Calculated properties

compound & symmetry & system & method & remark & formation energy [eV] & experiment \\
\hline
magnesium zinc oxide MgZn$_5$O$_6$ & P3m1 & neutral oxygen monovacancy (VO) (site 3 of 6), 36-atom cell, chemical potentials of the pure elements & GGA-PBE & - & 5.21 & - \\
In$_3$Ga$_5$Te$_3$Se$_5$ & P3m1 & neutral indium-on-gallium antisite defect (InGa) (site 2 of 5), 48-atom cell, chemical potentials of the pure elements & PBE+D4 & doubtful: it includes the strain energy of another functional's geometry & 0.08 & - \\
Ca3AsCl3 & Pm-3m & neutral Cl-on-As antisite, 28-atom cell, from the pure elements & GGA-PBEsol & - & 0.84 & - \\
diamond-cubic Ge & Fd-3m & neutral Ge vacancy, 32-atom cell, from the pure elements & PET-OMat-S (machine-learned potential) & - & 2.43 & Ge (Fd-3m): vacancy formation energy 2.01 eV \\
SnGe4STe4 & Cm & neutral Ge vacancy (next to 3 Te), 30-atom cell, from the pure elements & PET-OMat-S (machine-learned potential) & - & 0.14 & - \\
rhombohedral FeF3 & R-3c & neutral Fe vacancy, 32-atom cell, F-rich & r²SCAN & not the ground state; doubtful & -1.31 & - \\
niobium telluride Nb$_5$Te$_4$ & I4/m & neutral carbon interstitial (C$_{\mathrm{i}}$), Te-rich limit, 27-atom supercell & GGA-PBEsol & - & 1.69 & - \\
magnesium zinc oxide Mg$_4$Zn$_3$O$_7$ & C2/m & neutral zinc monovacancy (VZn) (site 2 of 2), 56-atom cell, chemical potentials of the pure elements & GGA-PBE & - & 3.91 & - \\